amorphous ZrO₂-TiO₂-Al₂O₃ (molar ratio 62.6:25.7:11.7)
functional: r²SCAN+rVV10
remark: a learned potential made the glass
density: 4.72 g/cm3

amorphous HfO₂-Ta₂O₅ (molar ratio 76.5:23.5)
functional: r²SCAN+rVV10
remark: a learned potential made the glass
density: 8.87 g/cm3

amorphous Se₃₇S₃₁As₁₉Te₁₃
functional: r²SCAN+rVV10
remark: a learned potential made the glass
density: 3.97 g/cm3

amorphous Ga₂O₃/In₂O₃-doped ZnO (15 mol% Ga₂O₃ and 4.8 mol% In₂O₃)
functional: r²SCAN+rVV10
remark: a learned potential made the glass
density: 5.55 g/cm3

amorphous ZnO-SnO₂-Ga₂O₃ (molar ratio 43.3:39.8:17)
functional: r²SCAN+rVV10
remark: a learned potential made the glass
density: 5.946 g/cm3
elastic modulus: 118.305 GPa
mean cationic coordination number ⟨CN⟩: 4.915
average bond distance: 1.994 Å
formation energy: -1.779 eV per atom

amorphous Sb₃₉Te₃₉Ge₂₂
functional: r²SCAN+rVV10
remark: a learned potential made the glass
density: 5.835 g/cm3
elastic modulus: 27.876 GPa
average coordination number Z: 2.967
average bond distance: 2.800 Å
formation energy: 0.071 eV per atom

amorphous PbO-TeO₂ (molar ratio 48:52)
functional: r²SCAN+rVV10
remark: a learned potential made the glass
density: 6.67 g/cm3

amorphous Si₀.₅₁Al₀.₃₇B₀.₁₂O₁.₂₈N₀.₃₂
functional: r²SCAN+rVV10
remark: a learned potential made the glass
density: 2.650 g/cm3
elastic modulus: 116.689 GPa
mean cationic coordination number ⟨CN⟩: 3.983
average bond distance: 1.694 Å
formation energy: -2.554 eV per atom

amorphous Al76Hf24 oxide
functional: r²SCAN+rVV10
remark: a learned potential made the glass
density: 5.03 g/cm3

amorphous Te₅₃Ge₂₇As₂₀
functional: r²SCAN+rVV10
remark: a learned potential made the glass
density: 5.285 g/cm3
elastic modulus: 22.113 GPa
average coordination number Z: 2.757
average bond distance: 2.620 Å
formation energy: 0.070 eV per atom

Fe₃₆Co₃₂Ta₂₀W₁₂ glass
functional: r²SCAN
remark: a learned potential made the glass
density: 12.2 g/cm3

amorphous S₅₆Sb₄₄
functional: r²SCAN+rVV10
remark: a learned potential made the glass
density: 4.20 g/cm3

amorphous SiO₂-La₂O₃-Al₂O₃-TiO₂ (molar ratio 70.6:10.6:7.1:11.8)
functional: r²SCAN+rVV10
remark: a learned potential made the glass
density: 3.312 g/cm3
elastic modulus: 73.634 GPa
mean cationic coordination number ⟨CN⟩: 4.742
average bond distance: 1.932 Å
formation energy: -3.172 eV per atom

amorphous Ta₂O₅-SiO₂ (molar ratio 58.7:41.3)
functional: r²SCAN+rVV10
remark: a learned potential made the glass
density: 5.87 g/cm3

amorphous Se₅₁Te₃₆Ge₁₃
functional: r²SCAN+rVV10
remark: a learned potential made the glass
density: 4.811 g/cm3
elastic modulus: 15.687 GPa
average coordination number Z: 2.320
average bond distance: 2.519 Å
formation energy: -0.016 eV per atom

amorphous Te₇₇Ge₁₄Sb₉
functional: r²SCAN+rVV10
remark: a learned potential made the glass
density: 5.610 g/cm3
elastic modulus: 19.215 GPa
average coordination number Z: 2.571
average bond distance: 2.780 Å
formation energy: 0.069 eV per atom

amorphous In₂O₃-SnO₂-GeO₂-SiO₂ (molar ratio 26.6:34.2:22.8:16.5)
functional: r²SCAN+rVV10
remark: a learned potential made the glass
density: 5.87 g/cm3

amorphous Se₈₇In₁₃
functional: r²SCAN+rVV10
remark: a learned potential made the glass
density: 4.67 g/cm3

amorphous SnO₂-ZnO-WO₃ (molar ratio 52:35:13)
functional: r²SCAN+rVV10
remark: a learned potential made the glass
density: 6.56 g/cm3

Ca₅₅Al₄₅ glass
functional: r²SCAN
remark: a learned potential made the glass
density: 1.95 g/cm3

amorphous Ge42Si14Te27Se17
functional: r²SCAN+rVV10
remark: a learned potential made the glass
density: 4.749 g/cm3
elastic modulus: 33.915 GPa
average coordination number Z: 3.117
average bond distance: 2.514 Å
formation energy: -0.007 eV per atom

amorphous Si₀.₈₁Zr₀.₁₂B₀.₀₇O₁.₇₉N₀.₁₁
functional: r²SCAN+rVV10
remark: a learned potential made the glass
density: 2.552 g/cm3
elastic modulus: 73.255 GPa
mean cationic coordination number ⟨CN⟩: 4.039
average bond distance: 1.675 Å
formation energy: -2.878 eV per atom

amorphous ZrO₂-Al₂O₃-HfO₂ (molar ratio 43.4:20.5:36.1)
functional: r²SCAN+rVV10
remark: a learned potential made the glass
density: 6.229 g/cm3
elastic modulus: 143.533 GPa
mean cationic coordination number ⟨CN⟩: 5.840
average bond distance: 2.039 Å
formation energy: -3.534 eV per atom

amorphous SnO₂-HfO₂ (molar ratio 74:26)
functional: r²SCAN+rVV10
remark: a learned potential made the glass
density: 7.318 g/cm3
elastic modulus: 131.512 GPa
mean cationic coordination number ⟨CN⟩: 6.044
average bond distance: 2.082 Å
formation energy: -2.241 eV per atom